First-principles data

DFT-r2SCAN gives an In atom (bonded to 6 O; to 5 O without the defect; 3.92 Å from the defect) at an O vacancy (charge +2; the missing O was bonded to 2 Ga and 1 Zn; nearest metals Ga at 1.9 Å, Zn at 1.9 Å, Ga at 2.0 Å, Zn at 3.2 Å and Zn at 3.3 Å) in a-InGaZnO4 obtained at a quenching rate of 3 K ps⁻¹ (remark: such values missed their lab check, which had only other elements; a learned potential made the glass) a ¹¹⁵In NMR quadrupolar coupling parameter C_Q of 178 MHz and an EFG tensor asymmetry of 0.60.